Calculated properties

[DFT-r2SCAN] Ba2 Cu1 Pd4 Sb3 (P-4m2): mean atomic volume = 23 Å³ per atom
[DFT-r2SCAN] F10 H1 P1 Sr2 (P-1): mean atomic volume = 13 Å³ per atom
[DFT-r2SCAN] WFeAl (I4mm): mean atomic volume = 13 Å³ per atom
[DFT-r2SCAN] C3 Si3 Ti4 W2 (C2/c): mean atomic volume = 13 Å³ per atom
[DFT-r2SCAN] Cr4As3P (Pmm2): mean atomic volume = 16 Å³ per atom
[DFT-r2SCAN] Ru2 Ti3 Zr1 (P4/mmm): mean atomic volume = 16 Å³ per atom
[DFT-r2SCAN] K3 O6 Sc1 Y2 (C2/m): mean atomic volume = 15 Å³ per atom
[r2SCAN+rVV10] RbNdSe4 (P4/nbm): mean atomic volume = 29 Å³ per atom